Relaxed structures from a DFT study of CHCCHCC adsorbed on Al/Ru-terminated RuAl(110)

They can include metastable forms and reference structures, such as a clean host or a free molecule. Learned potentials proposed many of the starting structures, and made any amorphous part.

A slab (Al32C5H2Ru32), relaxed in rev-vdW-DF2 with the first 32 atoms held:
71
Lattice="10.3674 0 0 -3.4558 9.7744 0 0 0 22.5" pbc="T T F"
Ru 0.864 1.222 6
Al 3.456 1.222 6
Ru 6.048 1.222 6
Al 8.639 1.222 6
Al 0 3.665 6
Ru 2.592 3.665 6
Al 5.184 3.665 6
Ru 7.776 3.665 6
Ru -0.864 6.109 6
Al 1.728 6.109 6
Ru 4.32 6.109 6
Al 6.912 6.109 6
Al -1.728 8.553 6
Ru 0.864 8.553 6
Al 3.456 8.553 6
Ru 6.048 8.553 6
Al 0 0 8.116
Ru 2.592 0 8.116
Al 5.184 0 8.116
Ru 7.776 0 8.116
Ru -0.864 2.444 8.116
Al 1.728 2.444 8.116
Ru 4.32 2.444 8.116
Al 6.912 2.444 8.116
Al -1.728 4.887 8.116
Ru 0.864 4.887 8.116
Al 3.456 4.887 8.116
Ru 6.048 4.887 8.116
Ru -2.592 7.331 8.116
Al 0 7.331 8.116
Ru 2.592 7.331 8.116
Al 5.184 7.331 8.116
Ru 0.858 1.23 10.197
Al 3.434 1.231 10.177
Ru 6.051 1.221 10.238
Al 8.66 1.216 10.193
Al 0.022 3.69 10.223
Ru 2.608 3.672 10.234
Al 5.193 3.666 10.249
Ru 7.789 3.671 10.202
Ru -0.864 6.119 10.203
Al 1.728 6.116 10.194
Al 6.905 6.095 10.197
Al -1.751 8.547 10.223
Ru 0.846 8.536 10.182
Al 3.451 8.54 10.25
Ru 6.029 8.546 10.218
Ru 4.316 6.105 10.253
Al 4.977 0.015 12.193
Al 7.087 2.438 12.237
Ru 2.491 0.074 12.281
Ru -0.778 2.413 12.283
Al -1.654 4.842 12.342
Ru 0.894 5.011 12.309
Al 3.434 4.954 12.341
Ru 7.743 7.24 12.296
Al 5.192 7.286 12.325
Al -0.069 7.405 12.347
Al 6.879 9.692 12.346
Ru 7.776 0.029 12.394
Ru 4.232 2.45 12.409
Al 1.702 2.551 12.365
Ru 6.082 4.818 12.471
Ru 2.559 7.43 12.48
C 2.872 8.986 13.661
C 5.712 3.002 13.772
C 6.387 0.554 13.878
C 4.754 4.035 13.867
C 5.558 1.659 14.298
H 4.237 4.327 14.789
H 4.871 1.498 15.138

A slab (Al32C5H2Ru32), relaxed in rev-vdW-DF2 with the first 32 atoms held:
71
Lattice="10.3674 0 0 -3.4558 9.7744 0 0 0 22.5" pbc="T T F"
Ru 0.864 1.222 6
Al 3.456 1.222 6
Ru 6.048 1.222 6
Al 8.639 1.222 6
Al 0 3.665 6
Ru 2.592 3.665 6
Al 5.184 3.665 6
Ru 7.776 3.665 6
Ru -0.864 6.109 6
Al 1.728 6.109 6
Ru 4.32 6.109 6
Al 6.912 6.109 6
Al -1.728 8.553 6
Ru 0.864 8.553 6
Al 3.456 8.553 6
Ru 6.048 8.553 6
Al 0 0 8.116
Ru 2.592 0 8.116
Al 5.184 0 8.116
Ru 7.776 0 8.116
Ru -0.864 2.444 8.116
Al 1.728 2.444 8.116
Ru 4.32 2.444 8.116
Al 6.912 2.444 8.116
Al -1.728 4.887 8.116
Ru 0.864 4.887 8.116
Al 3.456 4.887 8.116
Ru 6.048 4.887 8.116
Ru -2.592 7.331 8.116
Al 0 7.331 8.116
Ru 2.592 7.331 8.116
Al 5.184 7.331 8.116
Ru 0.856 1.216 10.199
Al 3.46 1.222 10.222
Ru 6.044 1.224 10.219
Al 8.64 1.21 10.228
Al 5.199 3.647 10.237
Al -0.001 3.672 10.212
Ru 2.594 3.665 10.23
Ru 7.776 3.663 10.219
Ru -0.854 6.106 10.233
Al 1.713 6.124 10.244
Ru 4.347 6.134 10.186
Al 6.935 6.111 10.179
Al 3.432 8.549 10.194
Ru 6.033 8.549 10.203
Al -1.749 8.551 10.214
Ru 0.855 8.557 10.222
Al 3.476 5.018 12.125
Ru 2.5 0.036 12.296
Al 5.114 0.025 12.33
Ru -0.812 2.435 12.301
Al 6.993 2.37 12.305
Al 1.751 2.47 12.335
Al -1.703 4.863 12.35
Ru 7.704 7.285 12.296
Al -0.115 7.418 12.28
Ru 4.253 9.685 12.295
Ru 4.326 2.443 12.442
Ru 6.096 4.858 12.395
Al 5.169 7.295 12.371
Al 6.843 9.75 12.353
Ru 0.842 4.927 12.456
Ru 2.559 7.334 12.484
C 4.752 4.157 13.602
C 2.156 5.797 13.872
C 1.047 6.645 13.861
C 3.53 3.741 13.969
C 2.308 4.449 14.336
H 0.496 6.969 14.752
H 1.626 4.04 15.087

A slab (Al32C5H2Ru32), relaxed in rev-vdW-DF2 with the first 32 atoms held:
71
Lattice="10.3674 0 0 -3.4558 9.7744 0 0 0 22.5" pbc="T T F"
Ru 0.864 1.222 6
Al 3.456 1.222 6
Ru 6.048 1.222 6
Al 8.639 1.222 6
Al 0 3.665 6
Ru 2.592 3.665 6
Al 5.184 3.665 6
Ru 7.776 3.665 6
Ru -0.864 6.109 6
Al 1.728 6.109 6
Ru 4.32 6.109 6
Al 6.912 6.109 6
Al -1.728 8.553 6
Ru 0.864 8.553 6
Al 3.456 8.553 6
Ru 6.048 8.553 6
Al 0 0 8.116
Ru 2.592 0 8.116
Al 5.184 0 8.116
Ru 7.776 0 8.116
Ru -0.864 2.444 8.116
Al 1.728 2.444 8.116
Ru 4.32 2.444 8.116
Al 6.912 2.444 8.116
Al -1.728 4.887 8.116
Ru 0.864 4.887 8.116
Al 3.456 4.887 8.116
Ru 6.048 4.887 8.116
Ru -2.592 7.331 8.116
Al 0 7.331 8.116
Ru 2.592 7.331 8.116
Al 5.184 7.331 8.116
Al 3.455 1.236 10.216
Al 8.662 1.214 10.2
Ru 6.068 1.256 10.186
Al -0.005 3.663 10.226
Al 5.178 3.697 10.176
Ru 7.775 3.662 10.202
Ru -0.875 6.096 10.187
Al 1.726 6.094 10.195
Ru 4.308 6.132 10.222
Al 6.91 6.102 10.229
Al -1.751 8.538 10.198
Ru 0.851 8.541 10.221
Al 3.466 8.558 10.239
Ru 6.039 8.551 10.219
Ru 0.896 1.228 10.261
Ru 2.584 3.65 10.253
Al 5.208 0.029 12.081
Ru 9.483 2.409 12.303
Ru 6.004 4.843 12.297
Ru 0.862 4.938 12.306
Al 3.434 4.91 12.341
Al 8.624 4.872 12.346
Ru -2.574 7.339 12.314
Al -0.029 7.305 12.301
Al 5.23 7.306 12.343
Al 6.898 9.749 12.347
Ru 2.603 0.002 12.379
Ru 4.384 2.442 12.381
Al 6.938 2.433 12.375
Ru 2.618 7.334 12.432
Ru 4.294 9.76 12.447
Al 1.669 2.517 12.507
C 2.988 1.542 13.697
C 4.234 0.944 13.811
C 2.779 9.246 13.825
C 3.772 8.272 13.931
C 1.546 9.684 14.428
H 4.254 7.901 14.84
H 1.096 9.083 15.228

A slab (Al32C5H2Ru32), relaxed in rev-vdW-DF2 with the first 32 atoms held:
71
Lattice="10.3674 0 0 -3.4558 9.7744 0 0 0 22.5" pbc="T T F"
Ru 0.864 1.222 6
Al 3.456 1.222 6
Ru 6.048 1.222 6
Al 8.639 1.222 6
Al 0 3.665 6
Ru 2.592 3.665 6
Al 5.184 3.665 6
Ru 7.776 3.665 6
Ru -0.864 6.109 6
Al 1.728 6.109 6
Ru 4.32 6.109 6
Al 6.912 6.109 6
Al -1.728 8.553 6
Ru 0.864 8.553 6
Al 3.456 8.553 6
Ru 6.048 8.553 6
Al 0 0 8.116
Ru 2.592 0 8.116
Al 5.184 0 8.116
Ru 7.776 0 8.116
Ru -0.864 2.444 8.116
Al 1.728 2.444 8.116
Ru 4.32 2.444 8.116
Al 6.912 2.444 8.116
Al -1.728 4.887 8.116
Ru 0.864 4.887 8.116
Al 3.456 4.887 8.116
Ru 6.048 4.887 8.116
Ru -2.592 7.331 8.116
Al 0 7.331 8.116
Ru 2.592 7.331 8.116
Al 5.184 7.331 8.116
Ru 0.859 1.216 10.213
Al 3.46 1.226 10.186
Ru 6.052 1.214 10.203
Al 8.632 1.226 10.224
Al 0.012 3.67 10.191
Ru 2.599 3.667 10.214
Al 5.201 3.653 10.217
Ru 7.784 3.664 10.203
Ru -0.862 6.112 10.234
Al 1.739 6.101 10.248
Ru 4.321 6.101 10.214
Al 6.909 6.104 10.186
Al 3.455 8.54 10.192
Al -1.741 8.562 10.239
Ru 0.861 8.55 10.234
Ru 6.051 8.559 10.213
Al 10.27 0.068 12.33
Ru 4.332 2.373 12.291
Ru -0.832 2.509 12.291
Al 1.747 2.462 12.341
Al 3.563 4.811 12.286
Al -1.714 4.918 12.348
Ru 6.118 4.898 12.291
Al 0.014 7.32 12.252
Al 5.172 7.306 12.341
Ru 4.268 9.722 12.291
Al 1.704 9.75 12.348
Ru 2.526 0.045 12.382
Al 6.941 2.422 12.356
Ru 0.891 4.877 12.433
Ru 2.609 7.307 12.434
Ru 7.711 7.377 12.382
C -1.297 8.247 13.634
C 2.382 5.643 13.819
C 1.245 6.449 13.88
C -0.59 7.747 14.612
H 2.909 5.27 14.707
C 0.475 6.993 14.98
H 0.766 6.786 16.014

A slab (Al32C5H2Ru32), relaxed in rev-vdW-DF2 with the first 32 atoms held:
71
Lattice="10.3674 0 0 -3.4558 9.7744 0 0 0 22.5" pbc="T T F"
Ru 0.864 1.222 6
Al 3.456 1.222 6
Ru 6.048 1.222 6
Al 8.639 1.222 6
Al 0 3.665 6
Ru 2.592 3.665 6
Al 5.184 3.665 6
Ru 7.776 3.665 6
Ru -0.864 6.109 6
Al 1.728 6.109 6
Ru 4.32 6.109 6
Al 6.912 6.109 6
Al -1.728 8.553 6
Ru 0.864 8.553 6
Al 3.456 8.553 6
Ru 6.048 8.553 6
Al 0 0 8.116
Ru 2.592 0 8.116
Al 5.184 0 8.116
Ru 7.776 0 8.116
Ru -0.864 2.444 8.116
Al 1.728 2.444 8.116
Ru 4.32 2.444 8.116
Al 6.912 2.444 8.116
Al -1.728 4.887 8.116
Ru 0.864 4.887 8.116
Al 3.456 4.887 8.116
Ru 6.048 4.887 8.116
Ru -2.592 7.331 8.116
Al 0 7.331 8.116
Ru 2.592 7.331 8.116
Al 5.184 7.331 8.116
Ru 0.864 1.221 10.213
Al 3.448 1.216 10.179
Ru 6.051 1.233 10.241
Al 8.648 1.208 10.182
Ru 7.782 3.65 10.207
Al -0.002 3.653 10.22
Ru 2.598 3.659 10.218
Ru -0.867 6.109 10.201
Al 1.711 6.112 10.194
Ru 4.307 6.12 10.241
Al 6.922 6.091 10.18
Al -1.715 8.564 10.214
Ru 0.877 8.561 10.217
Al 3.462 8.572 10.244
Ru 6.058 8.55 10.208
Al 5.183 3.666 10.256
Ru 2.629 0.069 12.303
Al 5.178 0.055 12.332
Ru 9.463 2.337 12.301
Al 6.915 2.437 12.332
Al 8.657 4.796 12.344
Ru 0.823 4.902 12.28
Al 3.365 4.927 12.294
Ru -2.521 7.258 12.272
Al 5.333 7.299 12.28
Al 0.006 7.38 12.337
Al -3.391 9.708 12.342
Al 1.684 2.476 12.361
Ru 4.302 2.465 12.439
Ru 6.062 4.868 12.399
Ru 2.538 7.355 12.362
Ru 4.338 9.755 12.447
C 4.006 8.248 13.683
C 5.28 3.506 13.947
C 4.822 4.833 14.017
C 3.803 7.014 14.096
C 4.025 5.735 14.702
H 5.837 3.02 14.761
H 3.461 5.456 15.6
